| Compound | Space group | System | Theory | Remark | Result | measured |
|---|---|---|---|---|---|---|
| MnP-type NiSi | Pnma | (001) surface, 11.2 Å film | DFT (PBE) | - | mean distance to the nearest neighbour 2.283 Å; distance between the film's outermost nuclei 9.793 Å; shortest distance between two atoms 2.254 Å | - |
| TaIrTe₄ | - | Nb atom occupying a Ta lattice site in a sheet, with 25% niobium | DFT (r2SCAN) | - | ionization energy 4.58 eV | - |
| β-Nb₂N | - | neutral vacancy on the N sublattice (site 1 of 2), 27-atom cell, Nb-rich growth conditions | DFT (r2SCAN) | doubtful: it includes the strain energy of another functional's geometry | formation energy 0.44 eV | - |
| Rb₄HCl₃ | P4/mmm | (110) slab, 12.9 Å slab | DFT (PBE) | doubtful: it includes the strain energy of another functional's geometry | surface energy 0.09 J/m² | - |
| ordered Pt₂Ge₀.₅Si₀.₅ | C2/m | - | PET-OMAD-S (machine-learned potential) | - | lowest optical phonon at the zone centre (negative if imaginary) 42.95 cm⁻¹ | - |
| InGa₃Al₂N₆ | P3m1 | neutral vacancy on the N sublattice (site 4 of 6), calculated in a cell of 36 atoms | WC | doubtful | net spin moment of the cell 0.125 μB; largest spin moment on one atom 0.025 μB | - |
| Fe₂AsI | P4mm | freestanding sheet, 1 layer thick | DFT (LDA) | doubtful: it includes the strain energy of another functional's geometry | formation energy 0.15 eV per atom | - |
| Ge3N4 | I-43d | - | r²SCAN+D3(BJ) | doubtful: it includes the strain energy of another functional's geometry | formation energy -0.16 eV per atom | Ge3N4 (phase not stated): formation enthalpy -15.1 kcal/mol (298 K) |
| TiRu₂Cu | P4/mmm | - | DFT (r2SCAN) | - | density of states within about 0.2 eV of the Fermi level 1.067 states/eV per atom; mean Fermi velocity 3.517 10⁵ m/s | - |
| SnSi₅ | I4̄m2 | (100) slab, 4.0-Å-thick slab passivated with hydrogen | DFT (LDA) | - | electron affinity 3.36 eV | - |
| Sn3Si | P-4m2 | - | DFT (PBE) | - | shear modulus (Hill average) 25.72 GPa; Young's modulus (Hill average) 64.48 GPa; energy of mixing from Si and Sn in the Fd-3m structure 111.3 meV/atom | - |
| H2FeO2 | - | Co substituting for Fe in a sheet, 1 in 7 | HSE03 | doubtful: the result may owe much to the strain of another method's geometry | theoretical widest gap near the Fermi level 1.090 eV; theoretical gap between filled and empty levels 1.090 eV | - |
| chalcopyrite MgGeP₂ | - | - | DFT (r2SCAN) | - | volume 22.0 Å³ per atom | - |
| Ta3TiC4 | Pm-3m | W substituting for Ti, 25% W | DFT (PBEsol) | doubtful | density of states within about 0.4 eV of the Fermi level 0.339 states/eV per atom | - |
| ordered Sn₀.₁₂₅Si₀.₈₇₅ | P4̄3m | - | DFT (LDA) | - | theoretical widest gap near the Fermi level 0.222 eV; theoretical gap between filled and empty levels 0.222 eV | - |
| Ni₃Cd₂Sn₂ | C2/m | (110) slab, 8.0 Å slab | DFT (PBEsol) | doubtful: it includes the strain energy of another functional's geometry | surface energy 1.14 J/m² | - |